{"formula": "amorphous Al2O3 layer on beta-Ga2O3(-201)", "case": "O vacancy (charge +2; 0.8 Å into the β-Ga2O3 from the interface; nearest its centre are O at 1.9 Å, Ga at 2.2 Å and Ga at 2.3 Å) in a stack", "xc": "PBEsol on HSE06 geometries", "remark": "atoms' shifts narrowly missed their lab check; one small model of the interface; the glass has partly ordered; includes a wider rearrangement of the stack", "defect-induced O 1s core-level binding energy shift (initial-state approximation, single atom at 2.8 Å from the defect centre, higher-valued of 2 groups there) [eV]": 0.76, "initial-state O 1s core-level shift (CLS) in binding energy due to the defect for a single atom at 2.9 Å from its centre (lower in value of 2 inequivalent sites there) [eV]": 0.42, "defect-induced O 1s core-level binding energy shift (initial-state approximation, single atom at 2.9 Å from the defect centre, higher-valued of 2 groups there) [eV]": 0.58, "initial-state O 1s BE with the defect minus that without it, for one atom 3.0 Å from the defect center [eV]": 0.70, "initial-state Al 2p BE with the defect minus that without it, for one atom 3.0 Å from the defect center [eV]": 0.53, "initial-state O 1s BE with the defect minus that without it, for one atom 3.1 Å from the defect center [eV]": 0.46}